1. In5PS4Cl2 (Amm2): r2SCAN hole conductivity effective mass (directional harmonic mean) 0.471 m_e
2. LiAuS2 (Pnnm): PBEsol hole conductivity effective mass (directional harmonic mean) 1.029 m_e, VRH shear modulus G 10.58 GPa, Hill-averaged Young's modulus 29.36 GPa, Poisson's ratio (Hill) 0.387, polycrystalline longitudinal sound velocity 3.121 km s⁻¹
3. ordered Hf0.25Zr0.75O2 (Amm2): PBEsol (remark: doubtful) hole conductivity effective mass (directional harmonic mean) 1.619 m_e
4. O9Pb3Ti2Zr (Pm), uniaxial [010] strain of -1.5%: r2SCAN (remark: doubtful) hole conductivity effective mass (directional harmonic mean) 0.567 m_e
5. Mo2STe3 (Imm2), +1% biaxial strain in the (010) plane, other dimensions held: optB88-vdW (remark: doubtful: the gap is so narrow that the bands may be inverted) hole conductivity effective mass (directional harmonic mean) 0.976 m_e
6. ordered K1.5Na0.5TeO4 (P-3m1): optB88-vdW hole conductivity effective mass (directional harmonic mean) 2.839 m_e
7. ordered Cd0.5Zn0.5S0.5Se0.5 (P3m1), (0001) in-plane biaxial strain of -1%: PBE hole conductivity effective mass (directional harmonic mean) 0.337 m_e
8. GeN8Si4Zr (I-4), (001) in-plane biaxial strain of +1.6%: LDA (remark: doubtful) hole conductivity effective mass (directional harmonic mean) 2.247 m_e
9. Ti2SiGeO8 (Immm), +1% biaxial strain in the (001) plane: r2SCAN hole conductivity effective mass (directional harmonic mean) 1.666 m_e, energy relative to the unstrained structure 4.288 meV per atom, mean in-plane stress σ∥ (positive = tensile) 7.098 GPa
10. ordered Cd0.5Mg0.5Te (P3m1): revPBE hole conductivity effective mass (directional harmonic mean) 0.333 m_e
11. I2N2Sr2Ti (I4/mmm), pressure: 10 GPa: LDA (VWN) (remark: doubtful: the gap is so narrow that the bands may be inverted) hole conductivity effective mass (directional harmonic mean) 1.116 m_e
12. Bi2LiNbO6 (Pm), (010) in-plane biaxial strain of +2%: PBE hole conductivity effective mass (directional harmonic mean) 2.581 m_e